* Pca2_1 HfO2 (001) slab in vacuum (4 cation layers), polar c axis, OH⁻ groups added to the positive face and H⁺ ions to the negative face, 1 of each per 26 Å² surface cell: r2SCAN+rVV10 (remark: not checked against measurements) average bond length of 2-fold coordinated O at the negative polar surface 2.00 Å, Bader charge averaged over O atoms bound to 2 cations on the face with negative polarization charge -1.25 e, average bond length of 3-fold coordinated O at the negative polar surface 2.15 Å, Bader charge averaged over O atoms bound to 3 cations on the face with negative polarization charge -1.35 e, mean metal–OH distance for OH bonded to 2 metal atoms at the negative polar face 2.17 Å, average Bader charge of OH coordinated to 2 cations on the negatively polarized surface -0.67 e
* isolated ZrO2(111) slab of 5 cation planes built from the cubic P-43m phase, at +3% biaxial strain, bare, held to its symmetry: r2SCAN+rVV10 (remark: not checked against measurements; keeps its phase only while its symmetry is held) average bond length of 2-fold coordinated O at the negative polar surface 2.13 Å, Bader charge averaged over O atoms bound to 2 cations on the face with negative polarization charge -1.33 e, average bond length of 3-fold coordinated O at the negative polar surface 2.28 Å, Bader charge averaged over O atoms bound to 3 cations on the face with negative polarization charge -1.37 e, average bond length of 4-fold coordinated O at the negative polar surface 2.23 Å, Bader charge averaged over O atoms bound to 4 cations on the face with negative polarization charge -1.34 e
* unsupported (110) nanosheet comprising 12 cationic layers of t-Hf0.5Zr0.5O2 (P42/nmc), clean slab, Hf and Zr on alternating planes, indexed to a 3.6 × 3.6 × 5.2 Å bulk cell: r2SCAN+rVV10 (remark: not checked against measurements; it may have no barrier to the lower form; only metastable) mean d(M–O_2c) on the higher-E_vac face 2.02 Å, avg. O Bader charge (bound to 2 cations, higher-E_vac face) -1.27 e, mean d(M–O_3c) on the higher-E_vac face 2.09 Å, avg. O Bader charge (bound to 3 cations, higher-E_vac face) -1.32 e